Computed values

DFT-PBEsol predicts that tetragonal Zr2Pd2InP [I-42d, tetragonal] (+0.75% biaxial strain in the (100) plane) has a median energy of optical excitations of 2.406 eV, a strain energy Es of 1.218 meV atom⁻¹ and a direction-averaged in-plane stress σip (positive for tension) of 1.361 GPa.

DFT-r2SCAN gives monoclinic Cu2SO3 [P21/c, monoclinic] (-0.8% biaxial strain in the (010) plane) a median energy of optical excitations of 6.214 eV, a strain energy Es of 0.742 meV atom⁻¹ and a direction-averaged in-plane stress σip (positive for tension) of -0.996 GPa.

DFT-r2SCAN predicts that monoclinic Au2HfSSe2 [C2/m, monoclinic] has a median energy of optical excitations of 3.799 eV.

MS2 gives tetragonal magnesium dicarbide [P42/mnm, tetragonal] (+1.6% biaxial strain in the (001) plane) a median energy of optical excitations of 6.983 eV, a strain energy Es of 4.228 meV atom⁻¹ and a direction-averaged in-plane stress σip (positive for tension) of 3.501 GPa.

PBEsol+D3(BJ) predicts that orthorhombic Ga4Al4P5As3 [Pmm2, orthorhombic] (at 4 GPa) has a median energy of optical excitations of 4.482 eV.

DFT-PBEsol predicts that tetragonal TiGeO4 [I-4m2, tetragonal] has a median energy of optical excitations of 6.787 eV and an energy measured from that of the C2/m ordering with an unlike-pair fraction of 25% of 1.713 meV atom⁻¹.

DFT-r2SCAN predicts that Ba3As2S8 [P-3m1] (+0.75% biaxial strain in the (0001) plane) has a median energy of optical excitations of 6.510 eV, a strain energy Es of 0.587 meV atom⁻¹ and a direction-averaged in-plane stress σip (positive for tension) of 0.551 GPa.

DFT-PBEsol predicts that SrAl2O4 [P21] (-1.5% biaxial strain in the (010) plane) has a median energy of optical excitations of 10.66 eV, a strain energy Es of 3.114 meV atom⁻¹ and a direction-averaged in-plane stress σip (positive for tension) of -2.255 GPa.